AlI3 adsorbed on the N(CH3)2-precovered Al-terminated Al3Ti(110) surface (3.6 N(CH3)2/nm²), simulation cell of 1.4 nm² in the surface plane by rev-vdW-DF2 (remark: the layer rearranges into a higher form than its reference, and a lower one may exist) → minimum bond length from adsorbed-species aluminum to surface titanium 2.64 Å, d_min(Al_ads-Al_surf) 2.85 Å, minimum bond length from adsorbed-species iodine to surface aluminum 2.83 Å, longest Al-I bond length in the adsorbate 2.92 Å